Simulation summary

Crystal  Case  Functional  Remark  ⁶⁷Zn quadrupolar coupling constant C_Q [MHz]
amorphous InGaZnO4 of low density (4.75 g/cm³)  Zn atom (bonded to 3 O and 1 H; to 4 O without the defect; 1.77 Å from the defect) at an O vacancy holding one H (charge -1; as H on metal; the missing O was bonded to 1 Ga and 3 Zn; nearest metals Ga at 1.7 Å, Zn at 1.8 Å, Zn at 2.1 Å, Ga at 3.7 Å and In at 3.7 Å)  HSE06 on r2SCAN geometries  such values missed their lab check; a learned potential made the glass; it may ionize in a larger cell; metals trap two of the electrons, and in HSE06 such forms are almost never as stable as charge +1  -20.7